The band of the symmetric Hf-Cl stretch of Cl bonded to Hf (one mode per cell) at the reacting site after the step O-H* + HfCl4 → O-HfCl3* + HCl on Si₀.₅Ge₀.₅(100) with each dimer bearing OH at its Si end and H at its Ge end, on alternating sides from dimer to dimer along the row (slab model with a cell area of 1.2 nm²) was studied in DFT (PBEsol) (remark: not checked against measurements; one random arrangement of the alloy; the product may have lower forms; rough, from few k-points), where its infrared intensity per cell, sum of the two in-plane polarizations equals 57 km/mol.
Within r²SCAN-D4//ωB97X-D3(BJ), the gas-phase reaction Ir(Me-amd)(CO)₂ + Cl → Ir(CH₃NC(CH₂)NCH₃)(CO)₂ + HCl (Me-amd: N,N'-dimethylacetamidinate) (remark: the same calculation in ωB97M-V missed its lab check on activation energies; the saddle lies below the separated products) is found to have an enthalpy of the doublet transition state relative to the separated reactants at 298 K of -67.5 kJ/mol.
Within a mean-field microkinetic model on r²SCAN+rVV10//rev-vdW-DF2 (worse than guessing on published processes), the NiSi film grown by thermal ALD from sequential Ni(CH₂CHCH₂)₂ and SiH₂I₂ exposures, in that order, on Ni/Si-terminated NiSi(111) (doses: 10 Pa for 2 s then 100 Pa for 10 s, with 5 s purges) (remark: this model missed its lab check; growth from the precursor alone may be false; the model has no sink for the precursor's carbon, so any that stays limits growth; some by-products' volatility is assumed; self-limited growth, with solid C favoured; the amount may depend on the film's assumed reach; the precursor alone deposits more if its residues can form a compound) is found to have a net areal density of Ni atoms added per cycle at 400 °C of 28 atoms/nm² and a net areal density of Si atoms added per cycle at 400 °C of 30 atoms/nm².
Within r²SCAN+rVV10, a free-standing (011) slab of polar orthorhombic (Pca21) ZrO₂ with 8 cation layers (c-axis polarization, substitution of 2 F for one O on both sides of the slab (2 per side, cell area 38 Å²)) (remark: not checked against measurements; the bare film is only metastable; it may have no barrier to the lower form; only metastable) is found to have a shift in bulk-based ionization potential from the bare-slab value (averaged over both surfaces) of 3.34 eV.
Within rev-vdW-DF2 with spin-orbit coupling, a SnSSe (Se-Sn-S from the bottom) on ZrS₂ bilayer with the ZrS₂ layer on AbC and the SnSSe layer on BcA sites (sites labeled bottom to top, uppercase for anions and lowercase for cations, strained to the same lattice parameter) (remark: not checked against measurements) is found to have a vacuum-aligned VBM at Γ (upper-side vacuum) of -6.214 eV, a projected weight of the highest-energy valence band state on layer 1 from the bottom of 1 %, a projected weight of the highest-energy valence band state on layer 2 from the bottom of 99 %, a CBM at M vs. vacuum (top surface) of -5.870 eV, a share of the CBM partial charge density in layer 1 from the bottom of 81 % and a share of the CBM partial charge density in layer 2 from the bottom of 19 %.
hafnium mononitride (HfN) in Fm3̄m (under [111] uniaxial tensile stress) was studied in r2SCAN meta-GGA (remark: past the first instability in r2SCAN), where its σ_true at 20% tensile strain equals 62.3 GPa, its σ_true at 22.5% tensile strain equals 69.0 GPa, its σ_true at 25% tensile strain equals 75.3 GPa, its σ_true at 27.5% tensile strain equals 81.1 GPa, its σ_true at 30% tensile strain equals 86.2 GPa and its σ_true at 32.5% tensile strain equals 90.5 GPa.
Within r²SCAN-D4//ωB97X-D3(BJ), the vapor-phase oxidative addition (OA) step CoCl₂ + CH₄ → CoH(CH₃)Cl₂ (remark: the same calculation in ωB97M-V missed its lab check on activation energies) is found to have an enthalpy of the doublet transition state relative to the separated reactants at 298 K of 136.5 kJ/mol.
Al(CH₃)₂Cl on the Al-terminated RuAl(100) surface with a precoverage of 2.5 EtCp per nm² (periodic surface cell of 1.61 square nanometres) was studied in optB88-vdW//rev-vdW-DF2 (remark: the same calculation in rev-vdW-DF2 missed its lab check on clean surfaces; the search may have missed a lower arrangement of the layer), where its surface binding energy of the adsorbate, Eb (negative if bound) equals -0.90 eV.
SiCl₄ adsorbed on Br-precovered (6.5 nm⁻²) Si-terminated TaSi₂(101̄2) (periodic surface cell of 1.53 square nanometres) was studied in r²SCAN+rVV10//rev-vdW-DF2 (remark: the same calculation in rev-vdW-DF2 missed its lab check on clean surfaces), where its surface binding energy of the adsorbate, Eb (negative if bound) equals -0.39 eV and its ΔΔE_ads vs. clean surface (positive = weaker binding) equals 0.03 eV.
An O atom (bonded to C and Hf, and to Ru of the surface; one of 3 alike) of intact adsorbed Hf(OiPr)4 on bare Ru(0001) (coverage 0.63 per nm²) was studied in r²SCAN on r²SCAN+rVV10 geometries, where its ground-state partial charge on O from Bader analysis equals -1.18 e, its net Bader charge of the core-ionized oxygen atom, core-hole charge included equals -0.74 e, its adsorbate's uptake of Bader electrons in response to core ionisation (overstates the charge transfer) equals 0.55 and its initial-state ΔBE(O 1s) range across like atoms (max − min) equals 0.20 eV.
An O atom (bonded to 1 In and 3 Zn; 3.12 Å from the defect) at an O vacancy holding two H (charge 0; as two H on metals; the missing O was bonded to 2 In and 2 Zn; nearest metals In at 2.0 Å, Zn at 2.0 Å, Zn at 2.2 Å, In at 2.7 Å and Ga at 3.3 Å) in InGaZnO₄ quenched into the amorphous state at 3 K ps⁻¹ was studied in HSE06 on r²SCAN geometries (remark: such values missed their lab check; a learned potential made the glass; the sign means little, as η is near 1), where its ¹⁷O C_Q equals -2.68 MHz.
Sb/Ag(100), single adatom at a close-packed step was studied in transition-state theory on r²SCAN+rVV10 (remark: this method missed its lab check on barriers), where its hop frequency per pathway for crossing the descending step at 25 °C equals 2.3e-08 s⁻¹, its hop frequency per pathway for crossing the descending step at 100 °C equals 0.00025 s⁻¹, its hop frequency per pathway for crossing the descending step at 250 °C equals 9.6 s⁻¹ and its hop frequency per pathway for crossing the descending step at 400 °C equals 3400 s⁻¹.
An O atom (neighbours Ga at 1.79 Å (which has 4 O), Ga at 1.88 Å (5 O), Ga at 1.99 Å (5 O); 1.44 Å from the defect) at an O vacancy (charge +2; the missing O was bonded to 3 Ga; nearest metals Ga at 1.6 Å, Ga at 2.1 Å, Ga at 2.2 Å, Ga at 3.1 Å and Ga at 3.3 Å) in amorphous Ga2O3 was studied in HSE06 ΔSCF on r²SCAN geometries (remark: not checked against measurements; a learned potential made the glass; includes a lasting rearrangement of the glass; without the cell's charged background, about 0.2 eV higher per unit of positive charge), where its ΔBE(O 1s) relative to the O mean in the defect-free film equals 0.26 eV.
Within HISS, N_O near the a-Al₂O₃/a-InGaZnO₄ interface (6.6 Å from interface 2 in a-InGaZnO₄, coordinated by 2 Ga, 1 In and 1 Zn) (remark: one site in one model; a metastable level in HSE06; includes a wider rearrangement of the stack; not converged with the cell's size; its depth differs with its charge; the same calculation in HSE06 missed its lab check) is found to have an Et − Ev (+1/0), a-InGaZnO₄ of 2.46 eV.
Within r²SCAN ΔSCF on r²SCAN+rVV10 geometries, a Cl atom (in AlCl2; bonded to Al; one of 2 alike) of reacted AlCl3 (split into AlCl2 (on O) and CH3Cl (with CH3 from the slab, with no bond to the surface)) on OCH₃-terminated α-cristobalite SiO₂(101) (4.9 OCH₃/nm²) (at a coverage of 0.61/nm²) (remark: its lab check passed, but had no case like this; other products may be lower) is found to have an EB(Cl 2p3/2) (adsorbate-free surface E_vac = 0, calibrated to one experimental line) of 203.62 eV.
An O atom (bonded to 1 In and 3 Zn; 2.65 Å from the defect) at an O vacancy holding one H (charge -1; as H on metal; the missing O was bonded to 5 Zn; nearest metals Zn at 1.8 Å, Zn at 1.9 Å, Zn at 2.1 Å, Zn at 2.2 Å and Zn at 2.3 Å) in amorphous indium-zinc oxide (1:2 In:Zn) was studied in HSE06 on r²SCAN geometries (remark: such values missed their lab check; a learned potential made the glass; it may ionize in a larger cell; metals trap two of the electrons, and in HSE06 such forms are almost never as stable as charge +1), where its ¹⁷O C_Q equals 2.00 MHz.